r2SCAN meta-GGA predicts that Ti4W2C3P3 (C2/c) has an interband part of Im ε(ω) at a photon energy of 0.5 eV of 51, an interband part of Im ε(ω) at a photon energy of 0.75 eV of 40, an interband part of Im ε(ω) at a photon energy of 1 eV of 34, an interband part of Im ε(ω) at a photon energy of 1.25 eV of 31, an interband part of Im ε(ω) at a photon energy of 1.5 eV of 26 and an interband part of Im ε(ω) at a photon energy of 2 eV of 21.
r2SCAN meta-GGA gives Mg3ZrZn4 (P4/mmm) an interband part of Im ε(ω) at a photon energy of 0.5 eV of 25, an interband part of Im ε(ω) at a photon energy of 0.75 eV of 31, an interband part of Im ε(ω) at a photon energy of 1 eV of 33, an interband part of Im ε(ω) at a photon energy of 1.25 eV of 37, an interband part of Im ε(ω) at a photon energy of 1.5 eV of 33 and an interband part of Im ε(ω) at a photon energy of 2 eV of 22.
r2SCAN meta-GGA predicts that Mg5In4Sn (P4/mmm) has an interband part of Im ε(ω) at a photon energy of 0.5 eV of 37, an interband part of Im ε(ω) at a photon energy of 0.75 eV of 17, an interband part of Im ε(ω) at a photon energy of 1 eV of 24, an interband part of Im ε(ω) at a photon energy of 1.25 eV of 27, an interband part of Im ε(ω) at a photon energy of 1.5 eV of 13 and an interband part of Im ε(ω) at a photon energy of 2 eV of 34.
r2SCAN meta-GGA gives Mn4FeRh5 (P4/mmm) an interband part of Im ε(ω) at a photon energy of 3 eV of 15 and an interband part of Im ε(ω) at a photon energy of 5 eV of 8.7.
r2SCAN meta-GGA predicts that Sc8C3NSe3 (R-3m) has an interband part of Im ε(ω) at a photon energy of 0.5 eV of 24, an interband part of Im ε(ω) at a photon energy of 0.75 eV of 6.7, an interband part of Im ε(ω) at a photon energy of 1 eV of 2.7, an interband part of Im ε(ω) at a photon energy of 1.25 eV of 2.4, an interband part of Im ε(ω) at a photon energy of 1.5 eV of 4.2 and an interband part of Im ε(ω) at a photon energy of 2 eV of 7.7.
r2SCAN meta-GGA predicts that HfGa3 (I4/mmm) has an interband part of Im ε(ω) at a photon energy of 3 eV of 25 and an interband part of Im ε(ω) at a photon energy of 5 eV of 11.
r²SCAN+rVV10 predicts that Ca3InP (C2/m) has an interband part of Im ε(ω) at a photon energy of 3 eV of 8.7 and an interband part of Im ε(ω) at a photon energy of 5 eV of 4.7.
r2SCAN meta-GGA gives Y3Pd7Au2 (R-3m) an interband part of Im ε(ω) at a photon energy of 3 eV of 11 and an interband part of Im ε(ω) at a photon energy of 5 eV of 6.3.
r2SCAN meta-GGA predicts that YVMnSi2 (I-4m2) has an interband part of Im ε(ω) at a photon energy of 3 eV of 14 and an interband part of Im ε(ω) at a photon energy of 5 eV of 8.1.
r2SCAN meta-GGA predicts that ZrTiCS (P-3m1) has an interband part of Im ε(ω) at a photon energy of 3 eV of 9.5 and an interband part of Im ε(ω) at a photon energy of 5 eV of 11.
r2SCAN meta-GGA gives TiCrGe (I4/mmm) an interband part of Im ε(ω) at a photon energy of 0.5 eV of 40, an interband part of Im ε(ω) at a photon energy of 0.75 eV of 44, an interband part of Im ε(ω) at a photon energy of 1 eV of 35, an interband part of Im ε(ω) at a photon energy of 1.25 eV of 27, an interband part of Im ε(ω) at a photon energy of 1.5 eV of 25 and an interband part of Im ε(ω) at a photon energy of 2 eV of 21.
r²SCAN+rVV10 gives Rb3Ag2CdCl9 (P-3m1) an interband part of Im ε(ω) at a photon energy of 0.5 eV of 20, an interband part of Im ε(ω) at a photon energy of 0.75 eV of 13, an interband part of Im ε(ω) at a photon energy of 1 eV of 5.7, an interband part of Im ε(ω) at a photon energy of 1.25 eV of 2.3, an interband part of Im ε(ω) at a photon energy of 1.5 eV of 2.5 and an interband part of Im ε(ω) at a photon energy of 2 eV of 0.48.
r2SCAN meta-GGA predicts that Y4Rh3Au (P4/mmm) has an interband part of Im ε(ω) at a photon energy of 0.5 eV of 70, an interband part of Im ε(ω) at a photon energy of 0.75 eV of 33, an interband part of Im ε(ω) at a photon energy of 1 eV of 20, an interband part of Im ε(ω) at a photon energy of 1.25 eV of 16, an interband part of Im ε(ω) at a photon energy of 1.5 eV of 13 and an interband part of Im ε(ω) at a photon energy of 2 eV of 8.6.
r2SCAN meta-GGA gives TbS2 (P4/nmm) an interband part of Im ε(ω) at a photon energy of 3 eV of 1.2 and an interband part of Im ε(ω) at a photon energy of 5 eV of 9.2.
r2SCAN meta-GGA gives Y4ZnAl12 (Im-3m) an interband part of Im ε(ω) at a photon energy of 3 eV of 16 and an interband part of Im ε(ω) at a photon energy of 5 eV of 7.0.
r2SCAN meta-GGA predicts that V5B2P (I4/mcm) has an interband part of Im ε(ω) at a photon energy of 0.5 eV of 76, an interband part of Im ε(ω) at a photon energy of 0.75 eV of 58, an interband part of Im ε(ω) at a photon energy of 1 eV of 45, an interband part of Im ε(ω) at a photon energy of 1.25 eV of 33, an interband part of Im ε(ω) at a photon energy of 1.5 eV of 30 and an interband part of Im ε(ω) at a photon energy of 2 eV of 24.
r2SCAN meta-GGA predicts that PtAg4Au (C2/m) has an interband part of Im ε(ω) at a photon energy of 0.5 eV of 51, an interband part of Im ε(ω) at a photon energy of 0.75 eV of 34, an interband part of Im ε(ω) at a photon energy of 1 eV of 21, an interband part of Im ε(ω) at a photon energy of 1.25 eV of 15, an interband part of Im ε(ω) at a photon energy of 1.5 eV of 12 and an interband part of Im ε(ω) at a photon energy of 2 eV of 11.
r2SCAN meta-GGA predicts that MnZn2Ga (I4/mmm) has an interband part of Im ε(ω) at a photon energy of 3 eV of 17 and an interband part of Im ε(ω) at a photon energy of 5 eV of 8.7.
r²SCAN+rVV10 gives Fr2TlAuCl6 (Fm-3m) an interband part of Im ε(ω) at a photon energy of 3 eV of 0.33 and an interband part of Im ε(ω) at a photon energy of 5 eV of 1.1.
r2SCAN meta-GGA gives SrCo3Ge2 (P63/mmc) an interband part of Im ε(ω) at a photon energy of 3 eV of 9.5 and an interband part of Im ε(ω) at a photon energy of 5 eV of 6.5.
r2SCAN meta-GGA predicts that NbMn4Pt (F-43m) has an interband part of Im ε(ω) at a photon energy of 3 eV of 21 and an interband part of Im ε(ω) at a photon energy of 5 eV of 11.
r2SCAN meta-GGA predicts that LaAl3Si2 (P6/mmm) has an interband part of Im ε(ω) at a photon energy of 3 eV of 20 and an interband part of Im ε(ω) at a photon energy of 5 eV of 7.6.
r2SCAN meta-GGA gives V3WCr (C2/m) an interband part of Im ε(ω) at a photon energy of 0.5 eV of 71, an interband part of Im ε(ω) at a photon energy of 0.75 eV of 33, an interband part of Im ε(ω) at a photon energy of 1 eV of 27, an interband part of Im ε(ω) at a photon energy of 1.25 eV of 26, an interband part of Im ε(ω) at a photon energy of 1.5 eV of 28 and an interband part of Im ε(ω) at a photon energy of 2 eV of 26.
r2SCAN meta-GGA gives LaMnCuGe2 (I-4m2) an interband part of Im ε(ω) at a photon energy of 0.5 eV of 12, an interband part of Im ε(ω) at a photon energy of 0.75 eV of 20, an interband part of Im ε(ω) at a photon energy of 1 eV of 26, an interband part of Im ε(ω) at a photon energy of 1.25 eV of 24, an interband part of Im ε(ω) at a photon energy of 1.5 eV of 19 and an interband part of Im ε(ω) at a photon energy of 2 eV of 19.